Calculated properties

crystal	symmetry	system	method	calculated E_g [eV]
monoclinic HfTiZr2Ni2Si6	Cm	-	HSE06 hybrid DFT	0.0
Gd2CCl	R-3m	(11-20) surface, 3.6 Å film	HSE06 hybrid DFT	0.0